Computed values

PVS₂Se₂ [P3m1, no. 156] was studied in PBE+D3(BJ), where its magnetic moment equals 0.1 μB/atom.
Within DFT (PBE), Mn2Au [I4/mmm] (remark: not the ground state) is found to have a magnetic moment of 2.3 μB/atom.
Within DFT (PBEsol), LiMgZnMn₃O₈ [R3m, no. 160] (ε_biax = -2.25% in the (0001) plane) is found to have a magnetic moment of 0.6 μB/atom.
Within WC, Li₂CoMnO₄ [I-4m2, no. 119] is found to have a magnetic moment of 0.5 μB/atom.
Within PBE+U, RbAg₇Fe₂O₆ [C2/m, no. 12] is found to have a magnetic moment of 0.0 μB/atom.
Within DFT (PBE), Nb₃Fe₈Ga [P3m1, no. 156] is found to have a magnetic moment of 0.8 μB/atom.
Experimentally, Ni3Pt (Pm-3m) has a saturation moment per atom of 0.415 μB (Cu3Au type, 0 K, ordered state). L12 Ni₃Pt [Pm-3m, no. 221] was studied in LDA (VWN), where its magnetic moment equals 0.5 μB/atom.
Fe₅Co₄Pd [P4/m, no. 83] (ε_[110] = -2.4%, uniaxial) was studied in DFT (PBEsol), where its magnetic moment equals 2.1 μB/atom.
Gd₂MoC₂ [Pnma, no. 62] was studied in PBE+U, where its magnetic moment equals 2.9 μB/atom.
Within RPBE, MnCoTi2O6 [R3] (remark: not the ground state) is found to have a magnetic moment of 0.4 μB/atom.
Within LAK, SrFe₂TiO₆ [R32, no. 155] (remark: not the ground state) is found to have a magnetic moment of 1.0 μB/atom.
Within DFT (r2SCAN), Bi₂MnAlO₆ [Amm2, no. 38] is found to have a magnetic moment of 0.4 μB/atom.